formula; space group; method; result
lanthanum nickel oxide LaNiO₃; P4/mbm; r²SCAN+U; "d_NN(Ni–O) 1.93 Å; d_NN(La–O) 2.54 Å"
TiTa₅W₄ intermetallic; P4/mmm; r²SCAN; enthalpy of formation -0.06 eV per atom
Ce₂NBr₃; I4₁/a; r²SCAN+U; "d_NN(Ce–N) 2.31 Å; d_NN(Ce–Br) 3.02 Å"
Th₂Rb₇P₆Se₂₁; P1̄; r²SCAN+rVV10; volume per atom 30.5 Å3/atom
monoclinic K₂TeBr₆; -; r²SCAN shifted to the HSE06 gap+SOC; "RI (long-wavelength limit) 2.19; ε_∞ 4.81; real part of the complex refractive index at 589 nm 2.42; long-wavelength birefringence 0.007; Δn(589 nm) 0.010; photon energy at which the direct absorption coefficient reaches 1 μm⁻¹ 2.78 eV"
tantalum molybdenum gallium carbide TaMoGaC; P6̄m2; r²SCAN; "interband imaginary permittivity ε″ at 3 eV 16; interband imaginary permittivity ε″ at 5 eV 9.2"
sodium zinc fluoride Na₃ZnF₆; P2₁/c; r²SCAN; enthalpy of formation -2.58 eV per atom
barium gold germanide Ba₃Au₂Ge₂; Immm; r²SCAN; DOS(E_F) 0.51 per eV per atom
sodium lithium technetium oxide Na₂Li₂TcO₄; C2/m; r²SCAN shifted to the HSE06 gap; "photon energy at which the direct absorption coefficient reaches 1 μm⁻¹ 3.13 eV; calculated optical absorption onset relative to E_g 0.08 eV; photon energy at which the direct absorption coefficient reaches 10 μm⁻¹ 3.89 eV; direct absorption coefficient at 589 nm 0.00 per μm; ideal solar cell efficiency for a 0.5 μm thick absorber with direct absorption only 2.2 %"
yttrium zinc chloride YZnCl₅; C2/c; r²SCAN+rVV10 shifted to the HSE06 gap; "photon energy at which the direct absorption coefficient reaches 1 μm⁻¹ 5.72 eV; calculated optical absorption onset relative to E_g 0.05 eV; photon energy at which the direct absorption coefficient reaches 10 μm⁻¹ 6.21 eV; direct absorption coefficient at 589 nm 0.00 per μm; ideal solar cell efficiency for a 0.5 μm thick absorber with direct absorption only 0.0 %"
Mg3Cu2Zn9; Immm; r²SCAN; "L* value 88; CIE a* 3; CIELAB b* -3; chroma (C*_ab) 4"
HfZn2Ga; P4/mmm; r²SCAN; "wavelength of the dip in R(λ) 660 nm; R at the reflectance dip 42 %"
KNa2FeO3; Pnma; r²SCAN+U; "K/G 1.90; longitudinal wave velocity 5.82 km/s; shear sound velocity 3.23 km/s; Debye sound velocity v_D 3.60 km/s; Debye temperature (Θ_D) 438 K; amorphous limit of the lattice thermal conductivity 1.1 W m-1 K-1"
copper beryllium gallium sulfide CuBe₂GaS₄; I4̄2m; r²SCAN; "V_zz at the S nucleus 5.73 ×10²¹ V/m²; asymmetry parameter η of the S EFG tensor 0.74; absolute value of the nuclear quadrupole coupling constant of sulfur 9.62 MHz; highest NQR transition frequency for S 5.23 MHz"
LiMgPdSn-type CoFeVSi; -; r²SCAN; "average volume of vanadium atoms by Bader partitioning 8.9 Å^3; average volume of iron atoms by Bader partitioning 11.6 Å^3; average volume of cobalt atoms by Bader partitioning 11.3 Å^3; average volume of silicon atoms by Bader partitioning 12.4 Å^3"
LaMg₃Zn₃ intermetallic; P6₃/m; r²SCAN; "volume-normalized absorption cross section of a small nanosphere in water (400–700 nm) 13 μm²/μm³; volume-normalized absorption cross section of a small nanosphere in water (700–1350 nm) 3.4 μm²/μm³"